Computed values

[Boltzmann equation in PET-MAD, on a structure that the potential relaxed and DFT didn't] monoclinic Zn2GeAsTe2I (Pm), temperature: 300: fractional contribution of the wave-like channel to κph at room temperature from the BTE using a machine-learning potential (MLP) = 0.91 %, four-phonon scattering rate normalized to the total rate for heat-carrying phonons at room temperature (BTE with MLP force constants) = 12.8 %, mean free path above which phonons carry half of the heat at room temperature (Boltzmann transport, machine-learned potential) = 38.1 nm, κL along a at room temperature (MLIP, BTE) = 3.40 W/(m·K), MLIP-BTE κl ∥ b at room temperature = 5.92 W/(m·K), lattice thermal conductivity κL in the c direction at room temperature from the phonon BTE with a machine learning interatomic potential = 3.48 W/(m·K)